crystal; space group; case; method; remark; result; lab value
CuNa2RbS2; I4/mmm; -; HSE06+BSE; -; binding energy of the lowest zero-momentum exciton 0.854 eV; -
YRbS2; P63/mmc; +2.25% biaxial strain in (10-10), no Poisson relaxation; HSE06+BSE; -; "binding energy of the lowest zero-momentum exciton 0.623 eV; lowest bright exciton energy 3.434 eV; 589 nm refractive index with excitonic contributions included 2.367"; -
PbGa2BaO6; R-3; -; HSE06+BSE; -; "binding energy of the lowest zero-momentum exciton 0.572 eV; lowest bright exciton energy 3.371 eV; 589 nm refractive index with excitonic contributions included 1.992"; -
ScNa2F5; Immm; P = 6 GPa; HSE06+BSE; -; "binding energy of the lowest zero-momentum exciton 3.004 eV; lowest bright exciton energy 6.376 eV; 589 nm refractive index with excitonic contributions included 1.477"; -
scheelite ZrGeO4; -; -; HSE06+BSE; -; "binding energy of the lowest zero-momentum exciton 0.479 eV; lowest bright exciton energy 5.454 eV; 589 nm refractive index with excitonic contributions included 2.160"; -
AuRbF6; R-3; -; HSE06+BSE; -; "binding energy of the lowest zero-momentum exciton 4.303 eV; lowest bright exciton energy 3.094 eV"; -
K2S2O5; P21/m; -0.75% (001) biaxial strain; HSE06+BSE; -; "binding energy of the lowest zero-momentum exciton 2.064 eV; lowest bright exciton energy 2.892 eV; 589 nm refractive index with excitonic contributions included 1.728"; -
MgGeF6; Fm-3m; in the unit cell of MgTiF6; G0W0+BSE; -; "binding energy of the lowest zero-momentum exciton 2.669 eV; lowest bright exciton energy 8.925 eV; 589 nm refractive index with excitonic contributions included 1.353"; -
SiSSe; Ima2; P = 6 GPa; G0W0+BSE; -; "binding energy of the lowest zero-momentum exciton 0.313 eV; 589 nm refractive index with excitonic contributions included 2.486"; -
TiMgO3; C2/m; -; G0W0+BSE; -; "binding energy of the lowest zero-momentum exciton 1.604 eV; lowest bright exciton energy 4.922 eV; 589 nm refractive index with excitonic contributions included 1.913"; TiMgO3 (geikielite (hexagonal), R-3): refractive index 2.19 (mean index)
orthorhombic HgO; -; +2% (001) biaxial strain; G0W0+BSE; -; binding energy of the lowest zero-momentum exciton 0.577 eV; -
NbTaSr2F14; Pm; -0.75% (001) biaxial strain; HSE06+BSE; -; "binding energy of the lowest zero-momentum exciton 3.035 eV; lowest bright exciton energy 5.518 eV; 589 nm refractive index with excitonic contributions included 1.634"; -
SrSiN2; I-42d; -; HSE06+BSE; -; "binding energy of the lowest zero-momentum exciton 0.486 eV; lowest bright exciton energy 4.305 eV; 589 nm refractive index with excitonic contributions included 2.287"; -
M-YTaO4; C2/c; -; HSE06+BSE; -; "binding energy of the lowest zero-momentum exciton 0.877 eV; lowest bright exciton energy 5.212 eV; 589 nm refractive index with excitonic contributions included 2.168"; -
V2ZnO6; Amm2; P = 2 GPa; HSE06+BSE; -; "binding energy of the lowest zero-momentum exciton 1.274 eV; lowest bright exciton energy 2.261 eV"; -
NbLu2LiO6; R3; in the unit cell of LiSc2NbO6; HSE06+BSE; doubtful; "binding energy of the lowest zero-momentum exciton 1.114 eV; lowest bright exciton energy 4.703 eV; 589 nm refractive index with excitonic contributions included 2.176"; -